Computed values

Q: What does Stillinger-Weber (force field) give for Cd2HgS2Se (space group P3m1)?
A: The C44 is 29.15 GPa.

Task: estimate the DFT-PBEsol result for the (100) surface plane of BaTe3 (space group P-421m, tetragonal) (d_slab = 7.9 Å).
Answer: electron affinity (EA) 4.16 eV

Task: estimate the AM05 result for the (001) surface plane of C3Ta2Zr (space group Immm, orthorhombic) (d_slab = 4.8 Å).
Answer: density of electronic states g(E) within roughly 0.2 eV on either side of the Fermi level 0.601 states/eV per atom

Q: What does DFT-PBE give for a slab cut parallel to the (11-20) plane of B2Zr (t ≈ 9 Å, outermost Zr atoms replaced with Ti)?
A: The electron work function is 4.51 eV.

Task: estimate the DFT-PBE result for Al substituting for In in Heusler LuCu2In (space group Fm-3m) (1 in 8).
Answer: unit cell dimension a 6.541 angstrom, mean distance between the dopant and its 8 nearest neighbours 2.709 angstrom and atomic volume change ΔΩ/Ω0 -0.986 %

Task: estimate the DFT-PBEsol result for the (100) surface plane of BiIO2Sr (space group Cmcm, orthorhombic) (d_slab = 5.9 Å).
Answer: electron affinity (EA) 3.73 eV

Task: estimate the PBE+D3 result for neutral antisite C on the Si sublattice (C_Si) (site 2 of 2) in C6Si5Sn (space group P31m, trigonal) (36-atom supercell, elemental reference states) (remark: doubtful: it includes the strain energy of another functional's geometry).
Answer: formation energy E_f 3.27 eV

Q: What does PET-OMat-S (machine-learned potential) give for a neutral interstitial H atom (H_i) in 2H-MoS2 (space group P63/mmc, hexagonal) (24-atom supercell at +2.4% equibiaxial strain parallel to (0001), Mo-rich growth conditions) (remark: doubtful: it includes the strain energy of another functional's geometry)?
A: The formation energy E_f is 0.88 eV.

Q: What does DFT (r2SCAN) give for the (110) surface of rutile GeO2 (space group P42/mnm) (15.9 Å film) (remark: doubtful: it includes the strain energy of another functional's geometry)?
A: The surface formation energy is 1.18 J m-2.

Task: estimate the rev-vdW-DF2 result for Cu3Sn (space group P63/mmc).
Answer: density of electronic states g(E) within roughly 0.4 eV on either side of the Fermi level 0.254 states/eV per atom

Q: What does PBE+D3(BJ) give for a 2D slab of ReS4Ta (space group Pm, monoclinic) (2L) (remark: doubtful)?
A: The electron affinity (EA) is 4.46 eV.

Task: estimate the DFT (r2SCAN) result for Bi substituting for Pb (site 1 of 5) in Pb5S3SeTe (space group R3m) (1 in 20) (remark: doubtful: it includes the strain energy of another functional's geometry).
Answer: ΔE_sub 1.26 eV

Q: What does DFT-PBE give for a neutral native O interstitial (O_i) in GaLaO6Sc2 (space group R3, rhombohedral) (40-atom supercell, elemental reference states)?
A: The formation energy E_f is 1.16 eV.

Q: What does DFT-PBE give for neutral antisite Al on the Ga sublattice (Al_Ga) (site 2 of 3) in AlGa3InSb5 (space group Cm, monoclinic) (30-atom supercell, elemental reference states) (remark: doubtful)?
A: The formation energy E_f is 0.01 eV.

Q: What does DFT (r2SCAN) give for neutral antisite P on the Co sublattice (P_Co) in CaCo2P2 (space group I4/mmm, tetragonal) (cell size N_atoms = 25) (remark: doubtful)?
A: The total spin moment ms of the cell is 5.891 μB.

Q: What does DFT (r2SCAN) give for Al substituting for Ge in orthorhombic NiGe (space group Pnma) (1 in 16)?
A: The density of electronic states g(E) within roughly 0.4 eV on either side of the Fermi level is 0.298 states/eV per atom.